- OH-terminated α-cristobalite SiO2(101) with 4.9 single Si-OH groups per nm², band of the skeletal bend at C bonded to three C and Ru (2 modes per cell) at the reacting site before the step O-Ru(EtCp)* + N2H4 → O-Ru(NHNH2)* + EtCpH (earlier: Ru(EtCp)(dmpd) binds at O-H and loses dmpd as Hdmpd; dmpd = 2,4-dimethylpentadienyl), 1.6 nm² cell: r²SCAN+rVV10 (remark: such values missed their lab check in r2SCAN+rVV10) harmonic band position averaged over modes with intensities as weights 607 1/cm, ω_harm (D in place of H) 536 1/cm